r2SCAN predicts that AlF6Ir (R-3, #148) has a lattice constant a of 4.876 Å, a c of 13.17 Å, a D_calc of 6.122 g cm⁻³ and an average distance from each atom to its closest neighbor of 1.832 Å. r2SCAN predicts that Cd2HgSSe2 (P3m1, #156) has a lattice constant a of 4.287 Å, a c of 10.51 Å, a D_calc of 6.109 g cm⁻³ and an average distance from each atom to its closest neighbor of 2.608 Å.